Simulation summary

Ti3HfIn2 (P4/mmm) / DFT (r2SCAN) (remark: doubtful) / intraband plasma energy for polarisation parallel to the c axis: 2.403 eV / ρλ along the c-axis: 34.49 10⁻¹⁶ Ω m²
zirconium germanate (ZrGeO4) (I4_1/amd), (001) in-plane biaxial strain of -0.5% / hybrid DFT (HSE06) / calculated minimum vertical band gap: 6.324 eV